First-principles data

According to r²SCAN, CoRh3Pt12 [#123] has a DOS(EF) of 1.24 per eV per atom.

At the r2SCAN+U level, Na2Mn(CO3)2 [R-3] shows an in-plane (ab) hole effective mass of 3.4 m_e and a hole effective mass along c of 10 m_e.

At the r2SCAN+rVV10 level, AgS4 [#12] shows a real part of the dielectric function at 633 nm of 5.4 and a dielectric loss factor ε″ at 633 nm wavelength of 2.1.

At the r2SCAN+rVV10 level, FrLuPo2 [#166] shows a me* in the ab plane of 0.36 m_e and a me*[001] of 0.40 m_e.

At the r²SCAN level, Ba2Au3Zn4Al [#115] shows an average partial charge on barium by Bader partitioning of 1.30 e, an average partial charge on gold by Bader partitioning of -1.04 e, an average partial charge on zinc by Bader partitioning of 0.01 e and an average partial charge on aluminum by Bader partitioning of 0.49 e.

According to r²SCAN, BaCa2Ge3O9 [#2] has an E(VB) − E(VB−1) of 0.22 eV.

According to r2SCAN+rVV10, CsAsS [C2/m] has an E(VB) − E(VB−1) of 0.02 eV.

According to r²SCAN, Sc4CoRh3 [#123] has a rigidity modulus of 62.9 GPa, a Young modulus of 163 GPa, a Poisson's ratio σ of 0.30, a volumetric mass density of 6.97 g/cc, a K of 135 GPa and a Ranganathan–Ostoja-Starzewski anisotropy index of 0.05.

According to HSE, Na4AlSbO6 [#5] has a computed Eg of 5.1 eV.

At the r²SCAN level, Th3Au2Si4 [C2/m] shows an average partial charge on thorium by Bader partitioning of 1.79 e, an average partial charge on gold by Bader partitioning of -1.66 e and an average partial charge on silicon by Bader partitioning of -0.51 e.

At the r²SCAN level, La3Pd8Cu [#160] shows a plasma frequency of 1.97 eV, an RMS Fermi velocity of 2.77 ×10⁵ m/s, an electrical resistivity times electron MFP of 39.1 ×10⁻¹⁶ Ω m², a minimum plasma frequency of 1.67 eV, a maximum Drude plasma frequency of 2.10 eV and a ρ × λ (best axis) of 34.9 ×10⁻¹⁶ Ω m².

At the HSE level, TbDyO2(CN2) [#156] (remark: 4f levels left out) shows a computed smallest valence-to-conduction band separation at the same k-point of 5.17 eV.

At the r2SCAN+rVV10 level, Ge3S2Cl2 [#12] shows a distance between the nearest germanium and sulfur atoms of 2.46 angstrom and a distance between the nearest germanium and chlorine atoms of 2.63 angstrom.

According to r²SCAN, V4Rh3Ir2 [#12] has a number of electrons in occupied 3d states per V atom of 3.8, a centroid of the occupied V 3d PDOS (EF = 0) of -2.10 eV, a number of electrons in occupied 4d states per Rh atom of 8.2, a centroid of the occupied Rh 4d PDOS (EF = 0) of -3.19 eV, a number of electrons in occupied 5d states per Ir atom of 7.9 and a centroid of the occupied Ir 5d PDOS (EF = 0) of -3.56 eV.

According to r²SCAN, CaLa2Ag3 [#123] has an avg. Bader vol. (Ca) of 15.4 Å³, an avg. Bader vol. (La) of 24.8 Å³ and an avg. Bader vol. (Ag) of 32.1 Å³.

At the r²SCAN level, Pd4B [C2/c] shows a DOS(EF) of 0.28 per eV per atom.

At the r2SCAN+rVV10 level, Rb4K3O2I3 [#71] shows a number of electrons in occupied 5p states per I atom of 5.7 and a band center ε_5p − E_VBM of occupied I states of -3.82 eV.

According to r²SCAN, ZrNiRuZn [#47] has a Zr 4d projected DOS at the Fermi level (states/eV per Zr atom) of 0.22, a Ni 3d projected DOS at the Fermi level (states/eV per Ni atom) of 0.14, a Ru 4d projected DOS at the Fermi level (states/eV per Ru atom) of 0.12 and a Zn 3d projected DOS at the Fermi level (states/eV per Zn atom) of 0.009.

At the r²SCAN level, BaCaLaSbO6 [P-1] shows a magnitude of CQ(Ca) of 4.43 MHz and a highest-frequency Ca NQR line of 0.944 MHz.

At the r²SCAN level, Pd13B2 [#2] shows a number of electrons in occupied 4d states per Pd atom of 9.3, a centroid of the occupied Pd 4d PDOS (EF = 0) of -2.50 eV, a number of electrons in occupied 2p states per B atom of 2.2 and a centroid of the occupied B 2p PDOS (EF = 0) of -4.96 eV.

At the r²SCAN level, Na3Ca4(PO4)3(TeO3) [#173] shows a number of electrons in occupied 3p states per P atom of 1.1, a band center ε_3p − E_VBM of occupied P states of -4.71 eV, a number of electrons in occupied 5s states per Te atom of 1.3, a band center ε_5s − E_VBM of occupied Te states of -7.26 eV, a number of electrons in occupied 5p states per Te atom of 1.9 and a band center ε_5p − E_VBM of occupied Te states of -3.32 eV.

At the r²SCAN level, scheelite HoVO4 shows a me* in the ab plane of 2.3 m_e and a me*[001] of 11 m_e.

At the r²SCAN level, Ti3GeC [Cmcm] shows an imaginary part of the interband dielectric function at 3 eV of 14 and an imaginary part of the interband dielectric function at 5 eV of 12.

At the r²SCAN level, ZnTiO3 [#2] shows an avg. Bader vol. (Zn) of 10.5 Å³, an avg. Bader vol. (Ti) of 7.8 Å³ and an avg. Bader vol. (O) of 16.7 Å³.

At the HSE level, Na4TlCe3S8 [#166] shows a max. abs. magnetic moment per Ce atom (within atomic spheres) of 0.97 μ_B.

At the r2SCAN+U+rVV10 level, CsTl2TiI6 [#1] shows a spontaneous magnetization of 0.027 T.

At the r²SCAN level, K2Ga2Sn [I4/mmm] shows a real part of the dielectric function at 633 nm of 15 and a dielectric loss factor ε″ at 633 nm wavelength of 19.

At the r²SCAN level, YMnIr [#74] shows an imaginary part of the interband dielectric function at 3 eV of 16 and an imaginary part of the interband dielectric function at 5 eV of 8.5.

According to r²SCAN, Sr2Pt3GaGe4 [#115] has a CIE 1976 lightness of 81, a CIELAB a* (+ red, − green) of -5, a b* of 9 and a CIELAB chroma C* of 10.

According to r2SCAN+U, SrCaCu2F8 [I-4] has a formation enthalpy of -3.0 eV atom⁻¹.

According to r²SCAN, SrAg2MnS4 [#121] has a DOS(EF) of 0.36 per eV per atom.

At the r²SCAN level, LaSc5Rh4 [#123] shows a bulk modulus of 91 GPa.